Simulation summary

Formula & Space group & System & Method & Remark & Result \\
\hline
rutile titania & - & Ru$_\text{Ti}$ center, M$_{tot}$ = 3 μ_B at q = +1, M$_{tot}$ = 2 μ_B at q = 0, metastable state at q = +1 & DFT-r2SCAN & the carrier changes its orbital on the way; depends on the cell's size; such barriers missed their lab check, and real ones can be far lower & activation barrier for capture of an electron at charge +1, Marcus model 0.04 eV \\
diffusion of H along the Σ9 (114)[1$\bar{1}$0] symmetric tilt grain boundary of fcc Rh & - & - & DFT-PBEsol & the same calculation in r2SCAN missed its lab check & H interstitial migration barrier along [1$\bar{1}$0] 0.21 eV; H interstitial migration barrier along [22$\bar{1}$] 0.71 eV \\
amorphous GaZnO_x (Ga/Zn = 1/1) & - & O atom (bonded to 1 Ga and 2 Zn; 3.11 Å from the defect) at interstitial H (charge -1; as a hydroxyl; nearest metals Zn at 2.4 Å, Ga at 2.5 Å, Ga at 2.6 Å, Zn at 2.6 Å and Ga at 2.9 Å) & LAK on r²SCAN geometries & such values missed their lab check; a learned potential made the glass; metals trap two of the electrons; the sign means little, as η is near 1 & ¹⁷O QCC (C_Q) 3.93 MHz \\
amorphous In-Ga-Zn oxide (In:Ga:Zn = 1:3:6) & - & O atom (of those within 4 Å) whose 1s level changes most at an O vacancy holding one H (charge -1; with two electrons trapped on metals) & LAK ΔSCF on r²SCAN geometries & not checked against measurements; a learned potential made the glass; without the cell's charged background, about 0.2 eV higher per unit of positive charge; some sites may ionize in a larger cell; some sites aren't minima in HSE06; some sites include a lasting rearrangement of the glass; most sites are probably less stable than at charge +1 & O 1s ⟨ΔE$_{b}$⟩ over the 3 sites with bonds to 1 In, 1 Ga and 2 Zn (zero at the mean O binding energy of the film without defects) -0.59 eV; ΔE$_{B}$(O 1s) relative to the O average in the defect-free film (mean of the 5 sites coordinated to 4 Zn) -0.63 eV \\
C & Fd-3m & Ni on C's site, charge 0, spin 1, about C3v symmetry, nucleus: C with 4 C at 1.52 to 1.55 Å, 3.91 Å from the atom with the most spin, mean of 6 alike & DFT-HSE06 & - & ¹³C isotropic hyperfine parameter a$_{iso}$ 12.3 MHz; anisotropic ¹³C HFC A$_{aniso}$ (A∥ = A$_{iso}$ + 2A_aniso) 1.75 MHz; spin density integrated over the atom's Voronoi cell 0.025 electrons; s-orbital spin population in the atom's PAW sphere 0.004 electrons; atomic p spin population ρ$_{p}$ (PAW sphere) 0.016 electrons \\
Au & Fm-3m & Mg on Au's site at the coherent twin boundary on (111) & RPBE on rescaled r²SCAN geometries (VASP) & not checked against measurements & segregation energy at the site closest to the fault plane (negative = bound) -0.006 eV; E$_{seg}$ at the most stable site near the fault, negative for binding -0.007 eV \\
Si$_{3}$H$_{8}$ adsorbed on (100)-oriented CoSi with Co/Si termination after predeposition of 13.7 Si atoms/nm² & - & A = 1.17 nm² & rev-vdW-DF2 & - & net Bader charge of the adsorbate -0.06 e; work-function difference between the surface with and without the adsorbate 0.00 eV; highest-frequency harmonic mode of the adsorbate 2150 1/cm \\
aq. H$_{2}$SO$_{5}$ oxidation of GeH$_{2}$(OH)-SiH$_{3}$ (Ge-Si bond, SiGe cluster model) & - & +3 explicit H2O, [preassociated etchant] = 1 M, stepwise oxidation & LC-ωPBE-D3(BJ)/SMD//B3LYP-D4 & this method missed its lab check; in ωB97M-V/SMD it lies below a neighboring minimum, so is no barrier from that side & ΔG‡(TS1) relative to separated reactants (Si–O formation + 2 H transfers, 25 °C) 71.2 kJ/mol \\
aqueous Si-N scission with HF as the etching species (SiF$_{3}$-N(CH$_{3}$)$_{2}$ cluster for SiCN) & - & plus 3 explicit H2O, etchant conc. 1 M, proceeding associatively on a path other than the lowest found & PBE0-D3(BJ)/SMD//B3LYP-D4 & this method missed its lab check; rough, as a constrained structure stands in for a saddle; ωB97M-V's Si-N barriers are far below those from measured etch rates & Δ‡G at 25 °C (greatest increase from the reactants or any preceding local minimum) 55.6 kJ/mol \\
vitreous La$_{2}$Si$_{2}$O$_{7}$ & - & reaction La-O + CH3OH → La-OCH3 + H-O of one molecule with one La-O bond, for cleavage of one typical La–O bond of length 2.64 Å, La center bound to 8 O, departing O bound to 1 Si and 3 La, angles at O of 94°, 98° and 113° to the bond & transition-state theory on r²SCAN+rVV10 & not checked against measurements; a learned potential made the glass; other bonds change too; no tunnelling or back reaction & log10 of the pre-exponential factor in s⁻¹ at 25 °C, including the zero-point contribution 13.4; log10 of the pre-exponential factor in s⁻¹ at 400 °C, including the zero-point contribution 13.4; log10 of the pre-exponential factor in s⁻¹ at 900 °C, including the zero-point contribution 13.5 \\
SiH$_{3}$SiH$_{2}$ adsorbed on a CoSi$_{2}$(111) slab, Si-terminated and precovered with 3.4 EtCp per nm² & - & A = 1.49 nm² & rev-vdW-DF2 & the layer has a lower arrangement that the search missed & net Bader charge of the adsorbate -0.30 e; work-function difference between the surface with and without the adsorbate 0.13 eV; highest-frequency harmonic mode of the adsorbate 2150 1/cm \\
TS1 of Zr-O bond cleavage in the ZrO$_{2}$ cluster model Zr(OH)$_{3}$-OZr(OH)$_{3}$ by H$_{2}$O$_{2}$ in water, with the O-O bond of H$_{2}$O$_{2}$ retained & - & 3 further explicit waters, etchant at 1 mol/L, a path on which the metal first binds the new group; at this point: Zr-O forms & ωB97M-V/SMD//B3LYP-D4 & - & Wiberg index of the scissile Zr–O bond to the leaving group 0.45 \\